{"formula": "Pca2₁ Hf₀.₅Zr₀.₅O₂ with Gd on 6.25% and Ta on 6.25% of the cation sites", "case": "zero pressure, one Hf₁₄Zr₁₄Gd₂Ta₂O₆₄ SQS", "xc": "HSE06", "remark": "not checked against measurements", "one third of the trace of the optical dielectric tensor": 4.57}
{"formula": "interstitial O at the asymmetric 64° grain boundary (8 -9 1 12)/(3 2 -5 -18) in hcp Ru", "case": "site ranked 2 of 159 from the most stable by a learned potential, 0.8 solute atoms per nm²", "xc": "r²SCAN", "remark": "not checked against measurements", "ΔE_seg (reference: solute at its most stable site in bulk Ru, negative = favourable) [eV]": -2.47}
{"formula": "TiI4 adsorbed on Si-terminated C54-TiSi2(111) precovered with 10.3 Cl per nm²", "case": "1.36 nm² cell", "xc": "r²SCAN+rVV10//rev-vdW-DF2", "remark": "the same calculation in rev-vdW-DF2 missed its lab check on clean surfaces; the surface itself rearranges; the layer rearranges into a lower form than its reference; it may split as it lands; the layer has a lower arrangement that the search missed; may include a further rebuilding of the surface", "ΔE_ads (negative for stable adsorption) [eV]": -0.61}
{"formula": "α-cristobalite SiO₂(101) slab terminated by 4.9 single Si–OH groups per nm² of surface", "case": "etch step (*O)2SnF2 + HF(g) + H2O(g) → (*O)SnF3···*OH + H2O(g) (HF adding across the Sn-O back bond, with H2O as the proton's relay; once the site has reacted with 1 HF; Sn in place of the reacting Si atom; the site also has a dative bond to *OH), in-plane cell area of 1.63 nm²", "xc": "RPBE//r²SCAN+rVV10", "remark": "not checked against measurements", "ΣE(isolated products) − ΣE(isolated reactants) [eV]": -0.45}
{"formula": "alpha-Al₂O₃", "sg": "#167", "case": "As_O center, charge 0, spin 1/2, about C2 symmetry, nucleus: Al with 6 O at 1.86 to 1.97 Å, 4.72 Å from the atom with the most spin, mean of 2 alike", "xc": "HSE06", "²⁷Al quadrupolar coupling constant [MHz]": 1.91, "asymmetry of the EFG tensor": 0.20, "atomic spin population (Voronoi partitioning) [electrons]": 0.006, "atomic s spin population ρ_s (PAW sphere) [electrons]": 0.001, "p-projected spin magnetization within the atom's PAW sphere [electrons]": 0.003, "integrated d spin density inside the atomic PAW sphere [electrons]": 0.001}
{"formula": "gas-phase dissociation InMe2(acac) → InMe2 + acac", "case": "acac: acetylacetonato", "xc": "PBE0-D3(BJ)//ωB97X-D3(BJ)", "remark": "not checked against measurements", "bond strength (BDE, 0 K) [eV]": 3.98}
{"formula": "reaction Al(iPr-amd)* → Al* + iPr-amd* on Al-terminated θ-CuAl2(001)", "case": "iPr-amd: N,N'-diisopropylacetamidinate", "xc": "RPBE//rev-vdW-DF2", "remark": "this method puts whole depositions too far uphill", "reaction energy relative to isolated adsorbed species, without coadsorbate interactions [eV]": -0.84}
{"formula": "β-Ga2O3", "sg": "C2/m", "case": "Sb on Ga's site, octahedral Ga site, charge +2, no free-carrier scattering, 1e20 defects/cm³", "xc": "HSE06 (partly with r²SCAN force constants) + T-matrix and Boltzmann transport", "remark": "the same calculation in r2SCAN missed its lab check on dopants that give free carriers; the defect's scattering is probably a little low", "defect contribution to the mean phonon scattering rate at 1.5 THz [ns⁻¹]": 1.1, "defect contribution to the mean phonon scattering rate at 2 THz [ns⁻¹]": 6.1, "defect contribution to the mean phonon scattering rate at 3 THz [ns⁻¹]": 29, "defect contribution to the mean phonon scattering rate at 4 THz [ns⁻¹]": 64, "defect contribution to the mean phonon scattering rate at 6 THz [ns⁻¹]": 55}